Calculated properties

* Li2ZnGeTe4 in I-42m: r2SCAN cell length a 6.052 Å, c lattice constant 12.89 Å, crystal density 4.658 g/cc, mean NN distance 2.645 Å, mean nearest-neighbour (NN) distance of lithium for a coordination number of 4 2.714 Å
* Ti5Sn in Cmmm: PET-OMAD-S (machine-learned potential) (remark: doubtful: it relaxed to a cell whose proportions differ from the given one's by over 8%) volume per atom 17 A^3/atom